First-principles data

With DFT (LDA), we obtain for B2 RuSi a cell volume per atom of 12 Å^3/atom.